{"formula": "Pb3SSe2", "sg": "P21/m", "case": "(100) surface, 14.8 Å film", "xc": "WC", "conduction band minimum below the vacuum level [eV]": 4.1}
{"formula": "MgRb₂Cl₂Br₂(100) slab", "sg": "No. 139", "case": "12.5 Å thick layer", "xc": "r²SCAN+rVV10", "conduction band minimum below the vacuum level [eV]": 1.6}
{"formula": "USeO₅", "sg": "No. 11", "case": "two-dimensional (2D) nanosheet, layer count 2", "xc": "HISS", "conduction band minimum below the vacuum level [eV]": 3.4}
{"formula": "HCdOF", "case": "slab model of the (010) surface, around 11 Å in thickness, indices relative to the ordered structure's axes, outermost F exchanged for Cl", "xc": "r2SCAN meta-GGA", "conduction band minimum below the vacuum level [eV]": 5.1}
{"formula": "ordered MgSe₀.₅Te₀.₅(110) slab", "sg": "No. 122", "case": "13.1 Å thick layer", "xc": "HSE06 hybrid DFT", "conduction band minimum below the vacuum level [eV]": 3.1}
{"formula": "ZnCN₂(101̄0) slab", "sg": "No. 166", "case": "9.3 Å thick layer", "xc": "r2SCAN meta-GGA", "conduction band minimum below the vacuum level [eV]": 3.9}
{"formula": "PdRb₂H₄(100) slab", "sg": "No. 139", "case": "15.0 Å thick layer", "xc": "r²SCAN+rVV10", "conduction band minimum below the vacuum level [eV]": 2.0}
{"formula": "AgScBaS₂Se(110) slab", "sg": "No. 63", "case": "11.5 Å thick layer", "xc": "vdW-DF-C09", "conduction band minimum below the vacuum level [eV]": 2.9}
{"formula": "AlCsCl₄(100) slab", "sg": "No. 62", "case": "11.6 Å thick layer", "xc": "r²SCAN+rVV10", "conduction band minimum below the vacuum level [eV]": 1.1}
{"formula": "AlGaNAs(110) slab", "sg": "No. 17", "case": "10.7 Å thick layer", "xc": "DFT-LDA", "conduction band minimum below the vacuum level [eV]": 4.9}
{"formula": "GaMnInF₆(112̄0) slab", "sg": "No. 149", "case": "5.4 Å thick layer", "xc": "r²SCAN+rVV10", "conduction band minimum below the vacuum level [eV]": 2.4}
{"formula": "TaTiO₄(001) slab", "sg": "No. 13", "case": "10.0 Å thick layer", "xc": "HSE06 hybrid DFT", "conduction band minimum below the vacuum level [eV]": 3.3}
{"formula": "AlCdSbSe(112̄0) slab", "sg": "No. 160", "case": "19.5 Å thick layer", "xc": "HSE06 hybrid DFT", "conduction band minimum below the vacuum level [eV]": 3.9}
{"formula": "MgO(101̄0) slab", "sg": "No. 186", "case": "11.3 Å thick layer", "experiment": "MgO (Fm-3m): electron affinity = 1 eV", "xc": "BLYP", "conduction band minimum below the vacuum level [eV]": 2.8}
{"formula": "MgSn4ZnO6", "sg": "Cm", "case": "sheet, 2 layers", "xc": "r²SCAN+D3(BJ)", "remark": "doubtful", "conduction band minimum below the vacuum level [eV]": 3.4}
{"formula": "CdSnO3", "sg": "Pnma", "case": "(100) surface, 5.6 Å film", "xc": "GGA-PBEsol", "conduction band minimum below the vacuum level [eV]": 5.2}
{"formula": "RbMgCrBr6", "sg": "P312", "case": "(11-20) surface, 10.0 Å film", "xc": "GGA-PBEsol", "conduction band minimum below the vacuum level [eV]": 5.4}
{"formula": "GaF₃", "case": "slab model of the (101̄0) surface, ≈7-Å-thick layer", "xc": "GGA-PBEsol", "conduction band minimum below the vacuum level [eV]": 5.5}
{"formula": "Sn₂SrCs₂Se₄(010) slab", "sg": "No. 12", "case": "4.2 Å thick layer", "xc": "HSE06 hybrid DFT", "remark": "doubtful: the cells may differ in a second way, such as a distortion that only some of them made, so their differences needn't come from the stated change", "conduction band minimum below the vacuum level [eV]": 2.8}
{"formula": "ordered Rb₀.₅K₀.₅Br₀.₅I₀.₅(110) slab", "sg": "No. 123", "case": "13.8 Å thick layer", "xc": "DFT-LDA", "conduction band minimum below the vacuum level [eV]": 2.2}
{"formula": "H₃OBr", "case": "neutral V_O center in a sheet, 35 atoms per supercell", "xc": "MS-B86bl", "remark": "doubtful", "conduction band minimum below the vacuum level [eV]": 2.2}
{"formula": "ordered WSe₀.₅Te₁.₅", "case": "Mo_W center (next to 2 Se and 4 Te) in a sheet, on 1 of 12 sublattice sites", "xc": "HSE06 hybrid DFT", "remark": "doubtful", "conduction band minimum below the vacuum level [eV]": 3.7}
{"formula": "HfTeSe₄", "sg": "No. 10", "case": "two-dimensional (2D) nanosheet, layer count 3", "xc": "LAK", "conduction band minimum below the vacuum level [eV]": 4.5}
{"formula": "CuSr₂P₂O₈(001) slab", "sg": "No. 12", "case": "6.3 Å thick layer", "xc": "GGA-PBEsol", "remark": "not the ground state", "conduction band minimum below the vacuum level [eV]": 4.9}